formula  symmetry  experiment  theory  remark  result
B2 iron monosilicide  -  FeSi (P213): formation enthalpy -78.5 kJ/mol (298 K)  DFT-HSE06  doubtful: it includes the strain energy of another functional's geometry  formation energy from the elements 0.01 eV atom⁻¹
ordered Sn₁.₅Ge₂.₅C  Imm2, #44  -  rev-vdW-DF2  -  vt (polycrystal) 2.374 km s⁻¹; ΘD (elastic) 280.4 K